First-principles data

monoclinic In₂Ge₂O₇, (110) surface, t_film = 10.6 Å | HSE06@PBE | theoretical direct band gap: 3.386 eV; vs experiment: bulk In2Ge2O7 (C2/m): band gap 4.43 eV
AuCuSn8 (C222) | DFT (PBE) | lattice constant a: 6.654 Å | lattice parameter b: 11.72 Å | c-axis length: 6.535 Å | ρ: 7.884 g cm⁻³ | mean NN distance: 2.822 Å | shortest interatomic distance: 2.803 Å
KBiS₂ (P4/mmm), (110) surface, t_film = 17.8 Å | DFT (PBE) | VBM depth below vacuum: 4.3 eV
TiN, neutral N vacancy (V_N), 32-site supercell, μ_Ti at the Ti-rich limit | DFT (PBEsol) | defect formation energy: -1.0 eV